(11-20) rhombohedral ordered Cs0.8K0.2H surface [R-3m], 8.6 Å film by r²SCAN -> EA 0.5 eV
(010) orthorhombic Sc2BiSbO8 surface [Cmmm], 10.4 Å film by LAK -> EA 6.6 eV
monoclinic LiTlCl4 [C2/m], two-dimensional (2D) nanosheet, 3 layers by HISS -> EA 5.4 eV
(010) orthorhombic GaTaO4 surface [Pna2_1], 9.3 Å film by PBEsol -> EA 4.8 eV